Simulation summary

the gas-phase dissociative electron attachment e⁻ + PGMEA → CH3OCH2C(CH3)OC(O)CH3⁻ (as loosely held pieces) + H, parent molecule: 1-methoxy-2-propyl acetate
functional: B2GP-PLYP-D3(BJ)//ωB97X-D3(BJ)
remark: not checked against measurements
thermochemical onset at 0 K: 2.79 eV

the gas-phase dissociative electron attachment e⁻ + SnEt2Cl → SnEt2⁻ + Cl
functional: B2GP-PLYP-D3(BJ)//ωB97X-D3(BJ)
remark: not checked against measurements
thermochemical onset at 0 K: 2.24 eV